Calculated properties

Calculations on Hg(ClO₃)(OH) (Pbcm, no. 57) with r2SCAN+rVV10 and r2SCAN yield a Froehlich coupling parameter of the electron polaron of 5.77, a Frohlich coupling strength for holes of 8.49 and an averaged LO-phonon energy ELO of 29 meV. Calculations on Mg2CdZn2Se5 (Imm2) with r2SCAN+rVV10 and r2SCAN yield a Froehlich coupling parameter of the electron polaron of 0.527, an electron polaron binding energy Ep of 17 meV, a m*_pol (electron) of 0.18 m₀, a Frohlich coupling strength for holes of 1.20, an Eb (hole polaron) of 40 meV and a hole polaron effective mass of 0.82 m₀. With r2SCAN+rVV10 and r2SCAN, we obtain for K₂Ba₃Cu₂Sb₂S₁₀ (C2/m, no. 12) a Froehlich coupling parameter of the electron polaron of 2.44, an electron polaron binding energy Ep of 54 meV, a m*_pol (electron) of 1.4 m₀, a Frohlich coupling strength for holes of 4.35, an Eb (hole polaron) of 97 meV and an averaged LO-phonon energy ELO of 21 meV. Calculations on La₂SiO₄(CN₂) (P1̄, no. 2) with r2SCAN yield a Froehlich coupling parameter of the electron polaron of 9.47, a Frohlich coupling strength for holes of 5.11, an Eb (hole polaron) of 287 meV and an averaged LO-phonon energy ELO of 53 meV.